## K3In2Br5 (I4/mmm), +2.25% shear strain between [110] and [001]
PBEsol results
energy relative to the unstrained cell: 0.200 meV/atom
shear stress: 0.083 GPa

## Al3BP3Sb (Amm2, no. 38)
r2SCAN results
lattice constant a: 3.831 Å
lattice constant b: 7.653 Å
lattice constant c: 10.95 Å
density: 3.169 g/cm³
mean distance to the nearest neighbour: 2.220 Å

## Co2Si3V (P-4m2, no. 115)
r²SCAN+rVV10 results
density of states within about 0.4 eV of the Fermi level: 0.430 states/eV per atom

## Mg3HgSe4 (R-3m)
HSE06 results
calculated band gap: 0.92 eV